crystal & symmetry & case & method & remark & result \\
\hline
beta-Y2Si2O7 & C2/m & Au substituting for Si, 1 in 6 & mBJ & - & total magnetic moment per cell 1 Bohr magnetons; largest local magnetic moment (spin contribution) 0.620 Bohr magnetons \\
NaO2Cl & C2/c & Se substituting for Cl, 1 in 6 & optB88-vdW & - & total magnetic moment per cell 1 Bohr magnetons; largest local magnetic moment (spin contribution) 0.486 Bohr magnetons \\
GeSi7 & P-4m2 & Co substituting for Si (site 3 of 4), 1 in 28 & DFT-LDA & doubtful: the moment doesn't fit the electron count, so bands are partly filled on this k-mesh & total magnetic moment per cell 0.781 Bohr magnetons; largest local magnetic moment (spin contribution) 0.404 Bohr magnetons \\
Ta2O5 & Pmmn & In substituting for Ta, 25% In & MGGAC & doubtful: the moment doesn't fit the electron count, so bands are partly filled on this k-mesh & total magnetic moment per cell 1.718 Bohr magnetons; largest local magnetic moment (spin contribution) 0.747 Bohr magnetons \\
orthorhombic InMg$_2$SbN$_4$ & Pmn2$_1$ & $\mathrm{Ag_{Mg}}$ center, 1 in 16 & r²SCAN+rVV10 & - & total magnetic moment per cell 1 Bohr magnetons; largest local magnetic moment (spin contribution) 0.259 Bohr magnetons \\
cubic CrAsSe & P2$_1$3 & neutral $\mathrm{H_{i}}$ center, 24-atom cell & GGA-PBEsol & - & total magnetic moment per cell 23 Bohr magnetons \\
rhombohedral GaSc$_2$Y$_2$N$_5$ & R-3m & neutral $\mathrm{Vac_{Y}}$ center, 30-atom cell & TM & doubtful: the moment doesn't fit the electron count, so bands are partly filled on this k-mesh & total magnetic moment per cell 1.864 Bohr magnetons; largest local magnetic moment (spin contribution) 0.239 Bohr magnetons \\
trigonal MgCa$_2$O$_3$ & P-3m1 & $\mathrm{As_{O}}$ center (next to 3 Ca and 3 Mg), 1 in 12 & r²SCAN & - & total magnetic moment per cell 1 Bohr magnetons; largest local magnetic moment (spin contribution) 0.379 Bohr magnetons \\